crystal; symmetry; theory; result
CsAcHgSe3; Cmcm; r2SCAN+rVV10; "avg. Bader charge (Cs) 0.81 e; avg. Bader charge (Hg) 0.23 e; avg. Bader charge (Ac) 2.01 e; avg. Bader charge (Se) -1.02 e"
Sc5Pd4Ga; P4/mmm, #123; r2SCAN meta-GGA; "4p-projected electron count per Ga site in the occupied bands 2.5; gallium 4p band centre (filled states only, Fermi level at zero) -2.46 eV"
BaIr2BAs; I4mm; r2SCAN meta-GGA; atomic volume 19 Å^3/atom
MgCo6SbAs3; P-6m2, #187; r2SCAN meta-GGA; "avg. Bader vol. (Mg) 5.9 Å3; avg. Bader vol. (Co) 12.2 Å3; avg. Bader vol. (Sb) 17.4 Å3; avg. Bader vol. (As) 18.4 Å3"
Mg3As2; R-3c, #167; r2SCAN meta-GGA; "electric field gradient Vzz at Mg 1.62 ×10²¹ V/m²; η of the EFG at Mg 0.12; magnitude of e²qQ/h at the Mg site 7.81 MHz; highest-frequency Mg NQR line 2.33 MHz; electric field gradient Vzz at As -1.01 ×10²¹ V/m²; η of the EFG at As 0.00"
Sc3RhPdGa3Ge; P-6; r2SCAN meta-GGA; average interband dielectric loss factor ε″ over the 800–2500 nm band 28
SrIr6SiAs3; P-6m2, #187; r2SCAN meta-GGA; compression modulus 220 GPa
Mn2Pd8Te; C2/m, #12; r2SCAN meta-GGA; worst-axis ρ0λ 23.1 ×10⁻¹⁶ Ω m²